Calculated properties

zinc-blende GaAs in F-43m, Ga on As's site, charge -1, spin 1/2, about C3v symmetry, nucleus: As with 4 Ga at 2.45 to 2.46 Å, 4.1 Å from the atom with the most spin, mean of 3 alike / r²SCAN on HSE06 geometries / C_Q(⁷⁵As): 15.3 MHz / Voronoi atomic spin population ρ: 0.044 electrons